ZnSc<sub>11</sub>W<sub>12</sub>O<sub>48</sub> (P1) | r2SCAN+U | shear modulus 97 GPa | Young's modulus 251 GPa
Mg<sub>5</sub>Cd<sub>2</sub>In<sub>5</sub> (C2/m), (31-3) surface | BEEF-vdW, on RPBE's structures (remark: relaxed again to a volume 8% larger than its try's) | adsorption energy of Cl by BEEF-vdW -1.81 eV
Hf<sub>3</sub>Ge (P4<sub>2</sub>/n), (110) surface | r2SCAN+rVV10 | surface energy 2.13 J/m²
Ca<sub>2</sub>Pd<sub>2</sub>Sb (C2/c), (11-1) surface | r²SCAN | work function 3.37 eV
KAlO<sub>2</sub> (Fd-3m) | r²SCAN | bulk modulus 100 GPa
Bi<sub>6</sub>MoO<sub>12</sub> (R-3) | r2SCAN+rVV10 | net magnetic moment 0.00 μB per atom
TlSmF<sub>4</sub> (Pnma) | r²SCAN | volume 15.7 Å³ per atom
Zn<sub>2</sub>Si<sub>2</sub>AsP<sub>3</sub> (C2) | r2SCAN for the defects, against the other code's G0W0 band edges | p-type doping limit above G0W0's valence-band top 0.25 eV | n-type doping limit below G0W0's conduction-band bottom -0.07 eV
orthorhombic perovskite CsSrCl<sub>3</sub>, point defect Rb<sub>Cs</sub> | the study of a defect in DD-RSH-CAM (with r2SCAN+rVV10's lattice and size correction) | defect's donor level by DD-RSH-CAM, below the conduction-band bottom 7.18 eV | defect's deepest level by DD-RSH-CAM, from the nearer band edge 1.89 eV
La2Cu3Zn2 (Cmcm) | r²SCAN | formation energy -0.24 eV per atom
TiMoC2 (P63/mmc) | r²SCAN | formation energy -0.63 eV per atom
Hf3Sb (I-4) | r²SCAN | elongation of the equilibrium shape 1.01 | flatness of the equilibrium shape 1 | share of the equilibrium shape on its main form of face 27 % | mean surface energy of the equilibrium shape 1.64 J/m² | formation energy of a 5 nm particle -0.155 eV per atom | sphericity of the equilibrium shape 0.96